{"formula": "CsRbO2", "sg": "C2221", "case": "C2 ordered phase, 75% dissimilar pairs", "xc": "PBEsol", "relative energy E_rel (reference: C2/c ordering) [meV per atom]": 0.689}
{"formula": "NiPd3Au3Al", "sg": "Ama2", "xc": "SG4", "remark": "doubtful: it includes the strain energy of another functional's geometry", "relative energy E_rel (reference: C2/c ordering) [meV per atom]": -14.44}
{"formula": "SbTeSe4", "sg": "P2/m", "xc": "LDA", "remark": "doubtful: it includes the strain energy of another functional's geometry", "relative energy E_rel (reference: C2/c ordering) [meV per atom]": -1.247}
{"formula": "YScTe4", "sg": "C2", "xc": "LDA", "remark": "doubtful: it includes the strain energy of another functional's geometry", "relative energy E_rel (reference: C2/c ordering) [meV per atom]": -13.44}
{"formula": "Al2TaC2", "sg": "C2/m", "case": "Immm order", "xc": "vdW-DF-cx", "remark": "doubtful: it includes the strain energy of another functional's geometry", "relative energy E_rel (reference: C2/c ordering) [meV per atom]": 54.98}
{"formula": "Pd4AgAu2", "sg": "C2", "case": "ordered C2 structure", "xc": "LDA", "remark": "doubtful: it includes the strain energy of another functional's geometry", "relative energy E_rel (reference: C2/c ordering) [meV per atom]": -0.382}